EuGdAuTe3 (P21/m, monoclinic), 197Au nuclear gamma resonance (NGR) spectrum
functional: r2SCAN+rVV10
Au quadrupole splitting: 1.03 mm/s
Vzz(Au): 9.24 ×10²¹ V/m²
asymmetry parameter η of the Au EFG tensor: 0.56

RuRh2Au (P4/mmm, tetragonal), 197Au nuclear gamma resonance (NGR) spectrum
functional: r²SCAN
Au quadrupole splitting: 0.73 mm/s
Vzz(Au): 6.89 ×10²¹ V/m²
asymmetry parameter η of the Au EFG tensor: 0.00